Simulation summary

SiH3F adsorbed on Si-terminated NiSi2(111) | rev-vdW-DF2 (remark: this method missed its lab check on binding energies) | harmonic Gibbs free energy of adsorption at 10 Pa and 200 °C: 0.81 eV | harmonic Gibbs free energy of adsorption at 10 Pa and 300 °C: 1.02 eV | harmonic Gibbs free energy of adsorption at 10 Pa and 400 °C: 1.22 eV
adsorbed SiCl4 on Si-terminated TaSi2(10-12) | optB88-vdW//rev-vdW-DF2 (remark: the same calculation in rev-vdW-DF2 missed its lab check on binding energies) | harmonic Gibbs free energy of adsorption at 10 Pa and 200 °C: 0.65 eV | harmonic Gibbs free energy of adsorption at 10 Pa and 300 °C: 0.88 eV | harmonic Gibbs free energy of adsorption at 10 Pa and 400 °C: 1.11 eV